First-principles data

Task: estimate the r2SCAN meta-GGA result for Ag1 Sr1 Te3 Y1 [Pnma].
Answer: density ρ 5.90 g cm⁻³ and cohesion energy 4.02 eV/atom